DFT results

LAK on r2SCAN geometries gives the metal atom (of those within 4 Å) whose 1s level changes most at interstitial H (charge +1) in a-InGaZnO4 obtained at a quenching rate of 270 K ps⁻¹ (remark: such values missed their lab check, which had only other elements; a learned potential made the glass; some sites include a lasting rearrangement of the glass) a mean abs(C_Q) of ¹¹⁵In over 8 sites where the atom is In of 224 MHz, a smallest absolute ¹¹⁵In quadrupole coupling constant C_Q among 8 sites where the atom is In of 87 MHz, a ¹¹⁵In C_Q magnitude (max. of 8 In sites) of 313 MHz, a 1σ width of the distribution of indium-115 quadrupolar coupling (C_Q) magnitudes over 8 In sites of 80 MHz, a ¹¹⁵In NMR quadrupolar coupling magnitude abs(C_Q), averaged over the 3 sites with 5 In–O bonds each of 198 MHz and a ¹¹⁵In NMR quadrupolar coupling magnitude abs(C_Q), averaged over the 4 sites with 6 In–O bonds each of 238 MHz.